We ran DFT (PBE) on an ultrathin sheet of ordered Hf0.5Zr0.5Se1.5S0.5 (remark: doubtful: it includes the strain energy of another functional's geometry) and found that its mixing enthalpy ΔH_mix with respect to HfZrS4 and HfZrSe4 in the same 2D structure is -0.744 meV atom⁻¹. We ran DFT (PBEsol) on an ultrathin sheet of ordered Hf0.5Zr0.5Se0.5S1.5 and found that its mixing enthalpy ΔH_mix with respect to HfZrS4 and HfZrSe4 in the same 2D structure is -0.198 meV atom⁻¹.